First-principles data

Task: estimate the r2SCAN result for sigma-5 (210)[001] symmetric tilt grain boundary in fcc Cu with Ru impurity (on a Cu site at a distance of 1.7 Å from the grain boundary plane, 1 solute atom per 0.86 nm² of boundary) (remark: this method missed its lab check).
Answer: solute segregation energy, referenced to a substitutional site in bulk Cu (negative values favour segregation) -0.01 eV